rev-vdW-DF2 run on Ta(CH3OH)(CH3O)N_ad on N-term. ε-TaN(10-11) finished: Ta-N bond length of the adsorbed species = 1.88 Å